First-principles data

## Ni (Fm-3m), (110) surface, 6.2 Å film
PBEsol results
DOS near E_F (about ±0.2 eV): 1.893 states/eV per atom
DOS spin polarization near E_F: -81.29 %
largest on-site spin moment: 0.800 μ_B

## TaNbWC3 (I4mm), (110) surface, 6.6 Å film
MS2 results
DOS near E_F (about ±0.2 eV): 0.459 states/eV per atom

## HfVSe₄ (#10)
PBEsol results
DOS near E_F (about ±0.2 eV): 0.451 states/eV per atom
DOS spin polarization near E_F: 69.80 %
largest on-site spin moment: 1.491 μ_B

## Mg₃Au (#194), (0001) face, 17.2 Å thick film
LDA results
DOS near E_F (about ±0.2 eV): 0.314 states/eV per atom

## AuIn₂ (#225)
LDA results
DOS near E_F (about ±0.2 eV): 0.348 states/eV per atom
Fermi-surface average of v_F: 11.68 10⁵ m/s

## WMo (#65), (100) face, 6.3 Å thick film
PBEsol results
DOS near E_F (about ±0.2 eV): 1.243 states/eV per atom

## VW₂Si₆ (#71), (001) face, 19.0 Å thick film
r2SCAN results
DOS near E_F (about ±0.2 eV): 0.416 states/eV per atom

## TaW, (010)-oriented film, approximately 9 Å thick, {110} in cubic notation, with niobium replacing the outermost tantalum
PBE results
DOS near E_F (about ±0.2 eV): 0.793 states/eV per atom

## MnP-type IrSi (Pnma)
WC results
DOS near E_F (about ±0.2 eV): 0.400 states/eV per atom

## GaSe (#194), (101̄0) face, 13.1 Å thick film
MS2 results
DOS near E_F (about ±0.2 eV): 0.345 states/eV per atom

## In₂CN (#166), (112̄0) face, 6.7 Å thick film
PBE results
DOS near E_F (about ±0.2 eV): 0.588 states/eV per atom

## TiHfCN (#123)
WC results
DOS near E_F (about ±0.2 eV): 0.291 states/eV per atom
Fermi-surface average of v_F: 6.749 10⁵ m/s

## MoNbAs₂ (#164)
PBEsol results
DOS near E_F (about ±0.2 eV): 0.450 states/eV per atom
Fermi-surface average of v_F: 4.235 10⁵ m/s

## Ni₂MnGa, (100)-oriented film, ~8 Å thick ({110} of the parent tetragonal lattice), outermost Mn replaced by Sc
r2SCAN results
DOS near E_F (about ±0.2 eV): 0.550 states/eV per atom
DOS spin polarization near E_F: -13.46 %
largest on-site spin moment: 3.506 μ_B

## FeB-type TiSi (Pnma)
PBE results
DOS near E_F (about ±0.2 eV): 0.288 states/eV per atom

## IrPt₄ (#87)
LDA results
DOS near E_F (about ±0.2 eV): 1.644 states/eV per atom

## fcc Cu, (111) face, 12.6 Å thick film
revPBE results
DOS near E_F (about ±0.2 eV): 0.323 states/eV per atom

## HfSTe (#156), freestanding sheet, 2L
PBE+D3(BJ) results
DOS near E_F (about ±0.2 eV): 0.223 states/eV per atom

## HfZr2CN2 (Imm2)
PBEsol results
DOS near E_F (about ±0.2 eV): 0.278 states/eV per atom

## CeRuPO (#129)
PBEsol results
remark: doubtful
DOS near E_F (about ±0.2 eV): 1.015 states/eV per atom

## L11 PtCu (R-3m)
vdW-DF-C09 results
DOS near E_F (about ±0.2 eV): 0.427 states/eV per atom
Fermi-surface average of v_F: 7.462 10⁵ m/s

## W3Mo4 (C2/m), (110) surface, 4.3 Å film
optB88-vdW results
DOS near E_F (about ±0.2 eV): 1.095 states/eV per atom

## Y2In (P63/mmc), (11-20) surface, 10.6 Å film
vdW-DF-C09 results
DOS near E_F (about ±0.2 eV): 1.169 states/eV per atom

## MnO, (110)-oriented film, thickness ≈ 9 Å, Co substituted for the outermost Mn
PBE results
DOS near E_F (about ±0.2 eV): 0.613 states/eV per atom
DOS spin polarization near E_F: 25.02 %
largest on-site spin moment: 4.225 μ_B

## B2 NiAl, (101) face, 12.2 Å thick film
PBEsol results
DOS near E_F (about ±0.2 eV): 0.447 states/eV per atom

## PdNiGeSi (Pmm2), (110) surface, 4.7 Å film
PBE results
DOS near E_F (about ±0.2 eV): 0.337 states/eV per atom

## Co₂NiSi₆ (#164)
LDA results
DOS near E_F (about ±0.2 eV): 0.214 states/eV per atom

## Au3Bi (Pmmn)
PBE+D4 results
DOS near E_F (about ±0.2 eV): 0.439 states/eV per atom

## CoNiAs₂ (#164)
vdW-DF-C09 results
DOS near E_F (about ±0.2 eV): 0.704 states/eV per atom
Fermi-surface average of v_F: 4.312 10⁵ m/s

## WMo2 (P-3m1), (10-10) surface, 11.5 Å film
PBE results
DOS near E_F (about ±0.2 eV): 0.677 states/eV per atom

## BeCo (#221), (110) face, 5.5 Å thick film
PBE results
DOS near E_F (about ±0.2 eV): 1.102 states/eV per atom
DOS spin polarization near E_F: -57.98 %
largest on-site spin moment: 0.899 μ_B

## TaSnSe₄ (#10)
rVV10 results
remark: doubtful: the cell's symmetry or starting geometry may have kept it from a lower structure
DOS near E_F (about ±0.2 eV): 0.426 states/eV per atom